Simulation summary

[r2SCAN on HSE06 geometries] wurtzite AlN (space group P6_3mc, no. 186), pair made of a Ga-on-Al substitution and a Li-on-Al substitution (Ga_Al–Li_Al), charge +1, spin 3/2, about Cs symmetry, nucleus: Al with 4 N at 1.87 to 1.89 Å, 1.89 Å from the atom with the most spin, mean of 2 alike: quadrupole coupling eQVzz/h of ²⁷Al = 3.46 MHz, net spin on the atom (in its Voronoi cell) = -0.004 electrons
[PBEsol on HSE06 geometries] α-Al2O3 (space group R-3c, no. 167), pair made of a Hf-on-Al substitution and an interstitial H atom (Hf_Al–H_i), charge +1, spin 1/2, about C1 symmetry, nucleus: Al with 6 O at 1.89 to 1.93 Å and 1 H at 1.93 Å, 1.93 Å from the atom with the most spin (remark: this charge is never the stable one): quadrupole coupling eQVzz/h of ²⁷Al = 0.64 MHz, net spin on the atom (in its Voronoi cell) = -0.001 electrons